DFT results

Q: What does r2SCAN+rVV10 give for Nd4Te3Zn (space group Pm-3m)?
A: The shear modulus G is 32 GPa and the modulus of elasticity is 82 GPa.